First-principles data

DFT (r2SCAN) run on Cu3Ir2Ge2 (space group Ibam) finished: density = 12.85 g/cm3, energy relative to competing phases = 181 meV/atom, cohesive energy of the solid = 4.82 eV per atom, total DOS at the Fermi energy = 0.32 per eV per atom
DFT (r2SCAN) run on Ta2WAu (space group P4/nmm) finished: density = 17.97 g/cm3, energy relative to competing phases = 37 meV/atom, cohesive energy of the solid = 6.94 eV per atom, total DOS at the Fermi energy = 0.40 per eV per atom
r2SCAN+rVV10 run on Mg6K5CsF18 (space group C2/m) finished: density = 3.53 g/cm3, energy relative to competing phases = 11 meV/atom, cohesive energy of the solid = 4.68 eV per atom
r2SCAN+U+rVV10 run on CrCuO4 (space group C2/c) finished: density = 4.21 g/cm3, energy relative to competing phases = -24 meV/atom